| Compound | System | Functional | Remark | min. Mo-Mo bond distance [Å] | max. Mo-Mo bond distance [Å] | Substrate–adsorbate bond distance d(Mo–F) [Å] | Substrate–adsorbate bond distance d(Mo–C) [Å] |
|---|---|---|---|---|---|---|---|
| bare Mo(110) | surface Mo atom (bonded to 10 Mo, and to F and C of the adsorbate; level with the adsorbate-free surface's top heavy atom; one of 2 alike) beside intact adsorbed CF2, coverage 0.89 per nm² | r2SCAN+rVV10 | at best metastable, as a reacted form is lower | 2.67 | 3.15 | 2.39 | 2.41 |